Simulation summary

According to r2SCAN, Co at the Σ5 (310)[001] symmetric tilt grain boundary in fcc Cu (substituting for Cu, 4.95 solute atoms per nm²) has a shortest Co-Cu distance of 2.58 Å, a Bader charge of the Co solute of 0.33 e, an expansion normal to the boundary, relative to the clean one of 0.02 Å and a magnetic moment of the Co solute of 1.97 μB.